First-principles data

Within DFT-r2SCAN, Rh4Ir5 [I4/mmm] is found to have an electrons per atom (filled shells, Rh 4d) of 8.1, a band centre from the Fermi level (filled shells, Rh 4d) of -3.29 eV, an electrons per atom (filled shells, Ir 5d) of 7.8 and a band centre from the Fermi level (filled shells, Ir 5d) of -3.91 eV.